Computed values

We ran r2SCAN+rVV10//rev-vdW-DF2 on CH₂CHCH₂_ad → CH₂CCH₂_ad + H_ad on RhSi(011) (MnP-type, Si-terminated, axes b < a < c) (remark: not checked against measurements) and found that its reaction energy (each species adsorbed separately) is 0.38 eV.

When AlH₂* + CoCl₂* → AlH₂Cl* + CoCl* on CoAl(110) (Al/Co termination) is calculated with optB88-vdW//rev-vdW-DF2 (remark: this method puts whole depositions too far uphill; the program warned about an electronic state), the reaction energy (each species adsorbed separately) is -1.03 eV.

When the reaction CCTBA → Co2(CO)5(C6H10)* + CO (CCTBA = dicobalt hexacarbonyl tert-butylacetylene) on amorphous SiO₂ surface with an OH density of 4.1 nm⁻² (A = 1.45 nm² per cell) is calculated with rev-vdW-DF2//r2SCAN+rVV10 (remark: not checked against measurements; one patch of a glass that a learned potential made; the slab has a lower form), the reaction energy (from the separated reactants to the adsorbed products) is 0.50 eV, the reaction energy (from the separated reactants to the separated products) is 0.72 eV and the desorption energy of the gaseous product is 0.21 eV.

When the reaction O-H* + SiMe3(NMe2) → O-SiMe3* + HNMe2 (SiMe3(NMe2) = (dimethylamino)trimethylsilane) on amorphous Ta2O5 with 4.7 OH per nm² (1.27 nm² cell) is calculated with optB88-vdW//r2SCAN+rVV10 (remark: not checked against measurements; one patch of a glass that a learned potential made; the slab has a lower form), the reaction energy (from the separated reactants to the adsorbed products) is -1.71 eV, the reaction energy (from the separated reactants to the separated products) is -1.15 eV and the desorption energy of the gaseous product is 0.55 eV.

When the reaction of adsorbed cyclo[C(CHCH₂)CCHCHCH] with adsorbed O to adsorbed cyclo[C(CHCH₂)CCCHCH] and OH on Ru(10-15) is calculated with r2SCAN+rVV10//rev-vdW-DF2 (remark: not checked against measurements), the reaction energy (each species adsorbed separately) is 0.51 eV.

When the reaction Hf(NO3)4 → HfN4O12* (with its ring open) at a full inhibitor layer of butanethiol (bound by BuSH → C4H9S* + ½ H2; 6.1 per nm²), less one molecule per cell, on clean Cu(111) (A = 1.48 nm² per cell) is calculated with optB88-vdW//r2SCAN+rVV10 (remark: not checked against measurements; the inhibitors move aside, over an unknown barrier), the reaction energy (from the separated reactants to the adsorbed products) is -0.83 eV.

When the reaction CH3CH(CH3)NCHCHNC(CH)CH3* → CH3C(CH)NCHCHNC(CH3)CH3* + H* on Al/Ni-terminated NiAl(110) is calculated with RPBE//rev-vdW-DF2 (remark: not checked against measurements), the reaction energy (each species adsorbed separately) is 0.14 eV.

When the Al-terminated γ-TiAl(110) surface reaction TiBr₄* + Al(N(CH₃)₂)2* → TiBr₃* + Al(N(CH₃)₂)2Br* is calculated with optB88-vdW//rev-vdW-DF2 (remark: this method puts whole depositions too far uphill), the reaction energy (each species adsorbed separately) is -0.01 eV.

We ran RPBE//rev-vdW-DF2 on the decomposition of surface-bound CH₂NHC to surface-bound CHNHC and hydrogen adatom on Ni(111) (remark: not checked against measurements) and found that its reaction energy (each species adsorbed separately) is 0.25 eV.

When the reaction Ti(N(CH3)2)3Cp(NH)* → Ti(N(CH3)2)2Cp(NH)* + N(CH3)2* on N/Ti-terminated TiN(100) is calculated with optB88-vdW//rev-vdW-DF2 (remark: this method puts whole depositions too far uphill), the reaction energy (each species adsorbed separately) is -1.35 eV.

We ran RPBE//r2SCAN+rVV10 on the etch step SOCl2(g) → Cl (on 3 Mo) + SOCl (near the surface, with no covalent bond to it) (SOCl2 breaking its S-Cl bond) on monolayer MoS2, with one top S in 16 missing (simulation cell of 1.40 nm²) (remark: not checked against measurements; the path was followed in a higher electronic state) and found that its reaction energy (from the separated reactants to the product) is 0.07 eV.

We ran r2SCAN+rVV10 on the reaction Si-H* + MoO2Cl2 → Si-Cl* + MoHO2Cl on Si(100)-(2×1) with two H per dimer, one on each dimer atom (A = 1.18 nm² per cell) (remark: not checked against measurements) and found that its reaction energy (from the separated reactants to the adsorbed products) is 0.08 eV, its reaction energy (from the separated reactants to the separated products) is 0.55 eV and its desorption energy of the gaseous product is 0.48 eV.

When the reaction Ta-N + HF → Ta-F + H-N of one molecule with one Ta-N bond in amorphous Ta3N5 (mean over 3 typical bonds) is calculated with r2SCAN on r2SCAN+rVV10 geometries (remark: the same calculation in r2SCAN+rVV10 missed its lab check on reaction energies; a learned potential made the glass; the search is unsure in glasses with a metal; many such bonds gave no path; at some sites the attacked bond doesn't fully break; at some sites the search may have missed a lower form), the reaction energy (from the free gas and the empty glass, negative if favourable) is 0.05 eV.

We ran rev-vdW-DF2//r2SCAN+rVV10 on the reaction O-H* + HfI4 → O-HfI3* + HI on amorphous Al₂O₃ surface with an OH density of 7.2 nm⁻² (A = 1.11 nm² per cell) (remark: not checked against measurements; one patch of a glass that a learned potential made; other bonds change too; the slab has a lower form) and found that its reaction energy (from the separated reactants to the adsorbed products) is -1.23 eV, its reaction energy (from the separated reactants to the separated products) is -0.81 eV and its desorption energy of the gaseous product is 0.42 eV.

We ran RPBE//rev-vdW-DF2 on the surface reaction CH₂NH_ads → CH₂_ads + NH_ads over Rh(111) (remark: not checked against measurements) and found that its reaction energy (each species adsorbed separately) is -0.19 eV.

When the surface reaction MoF₅* + Zn* ⟶ MoF₄* + ZnF* on the Mo(110) slab is calculated with r2SCAN+rVV10//rev-vdW-DF2 (remark: this method puts whole depositions too far uphill), the reaction energy (each species adsorbed separately) is -0.22 eV.